Within r²SCAN, the Mg-Ag-Zn compound Mg4Ag2Zn [R-3m, rhombohedral] is found to have a width of the hyperbolic region of 0.00 eV and an average interband ε₂ between 800 and 2500 nm of 41.